DFT results

Within DFT-PBE, HfO4Sn(010) surface (Pnc2, no. 30) (d_slab = 7.3 Å) is found to have a calculated E_g^dir of 2.308 eV. Within HSE06@PBE, C_Ge in GeSi9 (I-4, no. 82) (1 of 4 replaced) (remark: doubtful: the k-points may have missed a band edge, or a crossing of bands) is found to have a calculated largest E_g near the Fermi energy of 1.162 eV and a calculated electronic gap between occupied and empty levels of 1.162 eV. Within WC, fcc Ni(001) surface (d_slab = 10.6 Å) (remark: doubtful) is found to have a density of states at the Fermi level of 1.720 states/eV per atom. BiSSbTe2 (R3m, no. 160) was studied in PBE+D3, where its electron band mass equals 0.26 m_0.